Calculated properties

We ran r2SCAN meta-GGA on monoclinic Ac5Sn2O12 (C2/m, #12) and found that its plasma frequency is 0.62 eV, its rms Fermi velocity is 0.68 ×10⁵ m/s, its resistivity times mean free path is 95.8 ×10⁻¹⁶ Ω m², its lowest plasma frequency is 0.53 eV, its highest plasma frequency is 0.73 eV and its resistivity times mean free path along best axis is 76.7 ×10⁻¹⁶ Ω m².

When tetragonal BaRhIrGa2 (I-4m2, #119) is calculated with r2SCAN meta-GGA, the plasma frequency is 2.37 eV, the rms Fermi velocity is 4.34 ×10⁵ m/s, the resistivity times mean free path is 43.1 ×10⁻¹⁶ Ω m², the lowest plasma frequency is 2.16 eV, the highest plasma frequency is 2.47 eV and the resistivity times mean free path along best axis is 41.5 ×10⁻¹⁶ Ω m².

We ran r2SCAN meta-GGA on trigonal CaScAu2Ga2 (P-3m1, #164) and found that its plasma frequency is 4.74 eV, its rms Fermi velocity is 6.84 ×10⁵ m/s, its resistivity times mean free path is 16.1 ×10⁻¹⁶ Ω m², its lowest plasma frequency is 4.41 eV, its highest plasma frequency is 4.89 eV and its resistivity times mean free path along best axis is 15.7 ×10⁻¹⁶ Ω m².

When hexagonal Zr3Ti2Ir3 (P63/mcm, #193) is calculated with r2SCAN meta-GGA, the plasma frequency is 2.43 eV, the rms Fermi velocity is 2.18 ×10⁵ m/s, the resistivity times mean free path is 20.3 ×10⁻¹⁶ Ω m², the lowest plasma frequency is 1.91 eV, the highest plasma frequency is 3.22 eV and the resistivity times mean free path along best axis is 13.0 ×10⁻¹⁶ Ω m².